Fr2LaAgBr6 (Fm-3m), neutral La interstitial, 40-atom cell; TASK; total spin magnetic moment of the cell: 1 μ_B; maximum site-projected spin moment: 0.345 μ_B
RbLiCrO4 (P63), F substituting for O (5-fold site), 1 in 24; GGA-PBEsol; total spin magnetic moment of the cell: 1 μ_B; maximum site-projected spin moment: 0.701 μ_B
ZrGeO4 (C2/c), Bi substituting for Ge, 1 in 4; GGA-PBEsol (remark: doubtful: it relaxed to a cell whose proportions differ from the given one's by over 8%); total spin magnetic moment of the cell: 0.764 μ_B; maximum site-projected spin moment: 0.148 μ_B
Hf2S3Se (P3m1, trigonal), Hf-site Ta (Ta(Hf)) (site 4 of 4), 1 in every 12 substituted; B3LYP (remark: doubtful); total spin magnetic moment of the cell: 0.500 μ_B; maximum site-projected spin moment: 0.194 μ_B
Zn7CdO8 (Pmm2, orthorhombic), neutral Zn vacancy (V(Zn)) (site 4 of 4), 32 atoms/cell; r2SCAN+D3(BJ)-ATM (remark: doubtful: the moment doesn't fit the electron count, so bands are partly filled on this k-mesh); total spin magnetic moment of the cell: 1.839 μ_B; maximum site-projected spin moment: 0.361 μ_B
ilmenite-type MgGeO3 (R-3), Co substituting for Mg, 12.5% Co; PBEsol+U; total spin magnetic moment of the cell: 3 μ_B; maximum site-projected spin moment: 2.719 μ_B
LiNbO3-type magnesium titanate (R3c, rhombohedral), Mg-site Cu (Cu(Mg)), 1 in every 8 substituted; LDA+U; total spin magnetic moment of the cell: 1 μ_B; maximum site-projected spin moment: 0.670 μ_B
MnMgRb2F6 (Fm-3m, cubic), Mg-site Ca (Ca(Mg)), 1 in every 4 substituted; r2SCAN+rVV10; total spin magnetic moment of the cell: 20 μ_B; maximum site-projected spin moment: 4.446 μ_B
tantalum pentoxide (Pmmn, orthorhombic), Ta-site Cr (Cr(Ta)), dopant: Cr, 25%; PBEsol+SOC; total spin magnetic moment of the cell: 1 μ_B; maximum site-projected spin moment: 0.971 μ_B; magnitude of the largest atomic orbital magnetic moment: 0.014 μ_B
ULi4O5 (I4/m, tetragonal), O-site H (H(O)) (next to 5 Li and 1 U), 1 in every 20 substituted; GGA-PBEsol; total spin magnetic moment of the cell: 1 μ_B; maximum site-projected spin moment: 0.374 μ_B
TiVO3 (R-3), Cl substituting for O, 1 in 24; r2SCAN+rVV10; total spin magnetic moment of the cell: 1 μ_B; maximum site-projected spin moment: 2.059 μ_B
Rb2MnBr4 (I4/mmm), Cl substituting for Br (next to 1 Mn), 1 in 16; SOGGA11; total spin magnetic moment of the cell: 0.000 μ_B; maximum site-projected spin moment: 4.425 μ_B
Al3GaAs4 (I-42m, tetragonal), neutral As vacancy (V(As)), 32 atoms/cell; r²SCAN (remark: doubtful); total spin magnetic moment of the cell: 0.999 μ_B; maximum site-projected spin moment: 0.147 μ_B
BaCa2Ti2H14 (I4/mmm), neutral H vacancy (4-fold site), 38-atom cell; LDA; total spin magnetic moment of the cell: 1 μ_B; maximum site-projected spin moment: 0.288 μ_B
In4S3Se3 (Cm, monoclinic), neutral In vacancy (V(In)) (site 4 of 4), 30 atoms/cell; GGA-PBEsol; total spin magnetic moment of the cell: 1 μ_B; maximum site-projected spin moment: 0.338 μ_B
orthorhombic lanthanum tantalate, Ta-site Te (Te(Ta)), 1 in every 4 substituted; mTASK; total spin magnetic moment of the cell: 0.998 μ_B; maximum site-projected spin moment: 0.238 μ_B
W2NbVO10 (P4mm, tetragonal), neutral antisite vanadium on the W sublattice, 28 atoms/cell; vdW-DF-cx (remark: doubtful: the moment doesn't fit the electron count, so bands are partly filled on this k-mesh); total spin magnetic moment of the cell: 1.25 μ_B; maximum site-projected spin moment: 0.673 μ_B
Zn2SiO5 (Cm, monoclinic), Zn-site Al (Al(Zn)), 1 in every 8 substituted; SOGGA; total spin magnetic moment of the cell: 1.001 μ_B; maximum site-projected spin moment: 0.530 μ_B
manganese selenide (P4/nmm, tetragonal), Mn-site In (In(Mn)), 1 in every 16 substituted; HSE; total spin magnetic moment of the cell: 5.5 μ_B; maximum site-projected spin moment: 4.321 μ_B
MgLa2TiO6 (P21/c), Ce substituting for La, 1 in 8; mTASK; total spin magnetic moment of the cell: 1 μ_B; maximum site-projected spin moment: 0.925 μ_B
wurtzite-derived Mg2PN3, Mg-site Co (Co(Mg)), 1 in every 12 substituted; HLE17; total spin magnetic moment of the cell: 3 μ_B; maximum site-projected spin moment: 2.492 μ_B
1T-titanium disulfide (P-3m1, trigonal), Ti-site Ru (Ru(Ti)), 1 in every 9 substituted; LDA (remark: doubtful: the moment doesn't fit the electron count, so bands are partly filled on this k-mesh); total spin magnetic moment of the cell: 0.903 μ_B; maximum site-projected spin moment: 0.396 μ_B
Al2GaBAs4 (R3m, rhombohedral), neutral antisite Al on the As sublattice (Al(As)) (next to 1 Al and 3 B), 32 atoms/cell; LDA (remark: doubtful: the moment doesn't fit the electron count, so bands are partly filled on this k-mesh); total spin magnetic moment of the cell: 0.899 μ_B; maximum site-projected spin moment: 0.171 μ_B
La2LiSbO6 (P21/c, monoclinic), neutral interstitial H (H(i)), 40 atoms/cell; GGA-PBEsol; total spin magnetic moment of the cell: 1 μ_B; maximum site-projected spin moment: 0.169 μ_B